Simulation summary

crystal  symmetry  theory  result
ScMgPt2  No. 123  r2SCAN  worst-axis ρ_0λ 68.3 ×10⁻¹⁶ Ω m²
SrYAl  No. 63  r2SCAN  ΔH_f -0.24 eV atom⁻¹
Mn3Cr3Sb2O16  No. 8  HSE06  calculated minimum direct band gap 1.18 eV; calculated band-gap energy (incl. SOC) 0.95 eV
BaLaCoNbO6  No. 1  r2SCAN+U  shear modulus 63.7 GPa; Young's modulus E 167 GPa; transverse contraction ratio 0.31; ρ 6.58 g cm⁻³; modulus of hydrostatic compression 146 GPa; A_U 0.28
Ca4Bi2S  No. 139  r2SCAN+rVV10  shear modulus 26.4 GPa; Young's modulus E 65.2 GPa; transverse contraction ratio 0.24; ρ 4.60 g cm⁻³; modulus of hydrostatic compression 41.3 GPa; A_U 0.93
Gd2H2I3Cl  P3m1  HSE06  calculated minimum direct band gap 4.14 eV; calculated band-gap energy (incl. SOC) 3.65 eV
KNa2InF6  No. 146  r2SCAN  E(VB) − E(VB−1) 0.00 eV
Na2BaThTe4  No. 10  r2SCAN+rVV10  effective hole mass 3° away from the [101] direction 0.60 m0; hole effective mass along [010] 1.7 m0; [10−1] hole mass 6.3 m0
μ-Nb7Ni6  -  r2SCAN  magnetization 0.069 T; Fermi-level spin polarization -21 %
Mg2InPaO6  No. 146  r2SCAN+SOC  energy separation of the spin-split valence bands 44 meV; linear spin-splitting coefficient for holes 0.31 eV Å; CB spin splitting 10 meV; spin-splitting parameter α of the conduction band 0.06 eV Å
La2RhPt9  No. 65  r2SCAN  worst-axis ρ_0λ 16.1 ×10⁻¹⁶ Ω m²
K4La3BiS8  No. 166  r2SCAN+rVV10  mean Bader atomic volume of potassium 21.3 Å3; mean Bader atomic volume of lanthanum 21.3 Å3; mean Bader atomic volume of bismuth 22.8 Å3; mean Bader atomic volume of sulfur 34.9 Å3
Cs4La3CeS8  No. 166  r2SCAN+rVV10  d_NN(Ce–S) 2.89 Å; d_NN(La–S) 2.91 Å; d_NN(Cs–S) 3.52 Å
Cs2PbO3  Cmcm  r2SCAN  energy above the convex hull 0.0 meV/atom; atomization energy per atom 3.47 eV atom⁻¹; ρ 6.37 g cm⁻³; formation energy per atom including spin-orbit coupling -1.320 eV atom⁻¹
BiFe(SeO3)3  P212121  r2SCAN+U  band-gap shift per unit pressure 22.5 meV/GPa; calculated derivative of the band gap with respect to ln V -0.99 eV; calculated slope of the minimum direct gap vs. ln(V/V_0) -0.65 eV; d ln M/d ln V -0.01; modulus of hydrostatic compression 44.2 GPa
C6H13Cl2CoN5O4  No. 2  r2SCAN+rVV10  electron effective mass m_e* along the a direction 5.3 m0